Calculated properties

| formula | symmetry | system | method | remark | result |
|---|---|---|---|---|---|
| ordered Ge₀.₅Si₀.₅O₂ | Cmmm | (010) face, 12.3 Å film | HSE06@PBE | - | electron affinity χ 4.75 eV |
| Ga₃P₂As | I-4m2 | (100) face, 7.7 Å film | DFT-LDA | - | VBM depth below vacuum 5.32 eV |
| Zn₂CdS₃ | P3m1 | Al dopant on a Cd site, 1 in 4 | MACE-MPA-0 (machine-learned potential) | - | substitutional energy -0.87 eV |
| ordered ZnTe₀.₅S₀.₅ | P-4m2 | - | r²SCAN | - | orientationally averaged electronic relative permittivity ε_r,∞ 6.724 |
| LiSi₂N₃ | Cmc2₁ | (110) face, 4.6 Å film | PBE0@PBE | - | electron affinity χ 1.19 eV |
| WGeSi | Cm | (010) face, 9.2 Å film | PET-OMat-S (machine-learned potential) | - | γ_surf 1.71 J/m2 |
| ordered Cs₀.₇₅Rb₀.₂₅F | Pm-3m | neutral F-site vacancy (next to 4 Cs and 2 Rb), 32-atom cell | GGA-PBEsol | - | calculated maximum bandgap in the neighbourhood of the Fermi energy 4.375 eV; calculated E_gap (HOMO-LUMO) 0.121 eV |
| Pt₆ZrCa | P4/mmm | Ta dopant on a Zr site, 1 in 4 | GGA-PBE | doubtful | electronic density of states near the Fermi level (within about 0.4 eV) 0.592 states/eV per atom |